Calculated properties

Compound, System, Functional, Remark, "in-plane stress σ along the 4.95 Å cell vector (bulk reference at the same strain, + tensile, − compressive) [GPa]", in-plane stress perpendicular to the 4.95 Å cell edge in the bulk crystal at the same strain (tensile positive) [GPa], Absolute in-plane shear stress of the equally strained bulk along the 4.95 Å lattice vector [GPa], in-plane surface stress τ in the direction of the 4.95 Å cell vector (positive in tension) [N/m], Surface stress component perpendicular to the 4.95 Å axis (positive in tension) [N/m], Magnitude of the surface shear stress along the 4.95 Å cell edge [N/m]
unsupported 6-cation-layer Hf0.5Zr0.5O2 (010) slab cleaved from the monoclinic P21/c phase, "Hf and Zr in alternate planes, at -3% biaxial strain, bare", r2SCAN+rVV10, not checked against measurements, -8.73, -7.94, 2.96, -1.63, 0.41, 0.43